Crystal, Space group, Method, VRH shear modulus G [GPa], Hill-averaged Young's modulus [GPa], ν_VRH, Polycrystalline longitudinal sound velocity [km s⁻¹], vt (polycrystal) [km s⁻¹]
YGa2InN4, P2/m, PBEsol, 54.89, 147.6, 0.345, 5.646, 2.749